* NbSnS4 (C2/m, no. 12), (100) in-plane biaxial strain of +2.4%, no out-of-plane cell relaxation: PBE+D3(BJ) mean distance to the nearest neighbour 2.504 Å, shortest distance from S to its first shell of neighbours 2.467 Å, longest distance from S to its first shell of neighbours 2.672 Å
* WVP2Cl2 (P-6m2, no. 187), same cell size and shape as WMoP2Cl2: rev-vdW-DF2 mean distance to the nearest neighbour 2.487 Å, mean distance from the V site to its 6 nearest neighbours 2.434 Å
* o-HfO2 (Pca21, no. 29), +1% [100] uniaxial strain, lateral dimensions fixed: DFT (PBE) mean distance to the nearest neighbour 2.068 Å, shortest distance from Hf to its first shell of neighbours 2.040 Å, longest distance from Hf to its first shell of neighbours 2.304 Å
* zinc blende CdS, (001) in-plane biaxial strain of -3%, no out-of-plane cell relaxation: DFT (PBEsol) mean distance to the nearest neighbour 2.469 Å, shortest distance from S to its first shell of neighbours 2.469 Å, longest distance from S to its first shell of neighbours 2.469 Å
* HfSnGe4Si2O16 (C2/m, no. 12), under +3% shear between [001] and [010]: DFT (PBEsol) mean distance to the nearest neighbour 1.862 Å, shortest distance from Si to its first shell of neighbours 1.782 Å, longest distance from Si to its first shell of neighbours 1.855 Å
* AgAsO2 (P4mm, no. 99), same cell size and shape as AgSbO2: PBE+D3(BJ) mean distance to the nearest neighbour 2.135 Å, mean distance from the As site to its 4 nearest neighbours 2.037 Å
* Re2MoS5Se, ultrathin sheet: DFT (PBE) mean distance to the nearest neighbour 2.393 Å, height between the outermost atoms 3.379 Å, lattice constant a 3.106 Å, lattice constant b 17.37 Å, mean distance from the Re site to its 6 nearest neighbours 2.423 Å
* W2MoO9 (Cmmm, no. 65), (010) in-plane biaxial strain of +2%, no out-of-plane cell relaxation: DFT (PBE) mean distance to the nearest neighbour 1.934 Å, shortest distance from W to its first shell of neighbours 1.924 Å, longest distance from W to its first shell of neighbours 1.953 Å
* MnFeNi (P3m1, no. 156), under +3.6% shear between [0001] and [1-100]: DFT (PBEsol) mean distance to the nearest neighbour 2.363 Å, shortest distance from Fe to its first shell of neighbours 2.327 Å, longest distance from Fe to its first shell of neighbours 2.523 Å
* ZnPbPAs (P3m1, no. 156), same cell size and shape as ZnSnPAs: DFT (PBEsol) mean distance to the nearest neighbour 2.444 Å, mean distance from the Pb site to its 4 nearest neighbours 2.642 Å
* La2PdO4 (Cmce, no. 64), same cell size and shape as La2CuO4: DFT (PBE) mean distance to the nearest neighbour 2.112 Å, mean distance from the Pd site to its 4 nearest neighbours 1.998 Å
* S (Pbam), +2% uniaxial strain along [001], other dimensions held: PBE+D3(BJ) mean distance to the nearest neighbour 2.012 Å, shortest distance from S to its first shell of neighbours 2.012 Å, longest distance from S to its first shell of neighbours 2.012 Å
* Hf3Nb2Al3 (P63/mcm, no. 193), same cell size and shape as Ti3Nb2Al3: DFT (PBEsol) mean distance to the nearest neighbour 2.683 Å, mean distance from the Hf site to its 15 nearest neighbours 3.090 Å
* hexagonal La2O3, (0001) in-plane biaxial strain of -3%, no out-of-plane cell relaxation: DFT (PBEsol) mean distance to the nearest neighbour 2.360 Å, shortest distance from O to its first shell of neighbours 2.292 Å, longest distance from O to its first shell of neighbours 2.633 Å
* beta-P4S5, +1.5% [001] uniaxial strain, lateral dimensions fixed: r2SCAN+D3(BJ) mean distance to the nearest neighbour 2.108 Å, shortest distance from S to its first shell of neighbours 2.102 Å, longest distance from S to its first shell of neighbours 2.129 Å
* Co4GeSi3 (P21, no. 4), +1.5% [001] uniaxial strain, lateral dimensions fixed: DFT (PBEsol) mean distance to the nearest neighbour 2.318 Å, shortest distance from Ge to its first shell of neighbours 2.362 Å, longest distance from Ge to its first shell of neighbours 2.834 Å